Calculated properties

trigonal BaSi₂ [P3̄m1] (+1.5% biaxial strain in (101̄0), no Poisson relaxation) was studied in DFT-r2SCAN, where its lowest zone-center optical phonon frequency (negative if imaginary) equals 129.8 1/cm.

GaAs [P4₂/mnm] (biaxial ε_∥ = +2.4%, (001) plane) was studied in DFT-HSE06, where its lowest zone-center optical phonon frequency (negative if imaginary) equals 37.69 1/cm.

Hg₄ZnSe₂Te₃ [R3m] (biaxial ε_∥ = -3%, (112̄0) plane) was studied in DFT-PBEsol (remark: doubtful: differences from other cells or methods may come from unequal k-meshes, smearings or other settings), where its lowest zone-center optical phonon frequency (negative if imaginary) equals 14.46 1/cm.

Within MACE-MPA-0 (machine-learned potential), LaAu₂Zn₂ [I4/mmm] (under uniaxial strain of +1.5% in the [001] direction) is found to have a lowest zone-center optical phonon frequency (negative if imaginary) of 51.63 1/cm.

Within PET-OMAD-S+D3(BJ) (machine-learned potential), BiN₂F₅ [Immm] is found to have a lowest zone-center optical phonon frequency (negative if imaginary) of 28.15 1/cm.

Within DFT-HSE06, CdSnZn₂Te₄ [I4̄] (+1.5% strain along [001], no Poisson relaxation) is found to have a lowest zone-center optical phonon frequency (negative if imaginary) of 33.78 1/cm.

Within MACE-MPA-0 (machine-learned potential), ordered MgS₀.₂₅Se₀.₇₅ [R3m] is found to have a lowest zone-center optical phonon frequency (negative if imaginary) of 44.12 1/cm.

Y₃PdCu₂ [P4/mmm] was studied in DFT-PBEsol, where its lowest zone-center optical phonon frequency (negative if imaginary) equals 68.69 1/cm, its ρ_ph(300 K) in the ab plane equals 23.32 μΩ cm, its ρ_c (phonon-limited, 300 K) equals 35.09 μΩ cm, its EPC constant λ equals 0.505 and its electron mean free path (EMFP) at room temperature equals 4.598 nm.

Within PET-OMat-S (machine-learned potential), CoAl4 [R-3m] is found to have a lowest zone-center optical phonon frequency (negative if imaginary) of 77.13 1/cm.

Y₄Au₃Li [P4/mmm] (biaxial ε_∥ = +2.4%, (001) plane) was studied in HSEsol, where its lowest zone-center optical phonon frequency (negative if imaginary) equals 36.56 1/cm.

Within MACE-MPA-0 (machine-learned potential), inverse Heusler Mn₂FeAl (keeping the Mn₂FeGa lattice) is found to have a lowest zone-center optical phonon frequency (negative if imaginary) of 168.3 1/cm.

Within DFT-PBEsol, CoPdNi₂N [P4/mmm] is found to have a lowest zone-center optical phonon frequency (negative if imaginary) of 132.8 1/cm.

Within DFT-PBEsol, Tl₂SnMg₂Te₄ [C2/m] is found to have a lowest zone-center optical phonon frequency (negative if imaginary) of 29.09 1/cm.

Within DFT-PBEsol, Be₂Cd₃Te₅ [I4̄m2] is found to have a lowest zone-center optical phonon frequency (negative if imaginary) of 29.26 1/cm, a mean clamped-ion dielectric constant of 8.415 and an orientationally averaged refractive index in the long-wavelength limit of 2.901.

LaFClI [R3m] (biaxial ε_∥ = -1.5%, (0001) plane) was studied in r2SCAN+D3(BJ), where its lowest zone-center optical phonon frequency (negative if imaginary) equals 81.09 1/cm.

Within rVV10, ordered Bi₂Se₀.₅Te₂.₅ [R3̄m] (under uniaxial strain of -1.6% in the [11̄00] direction) is found to have a lowest zone-center optical phonon frequency (negative if imaginary) of 17.34 1/cm.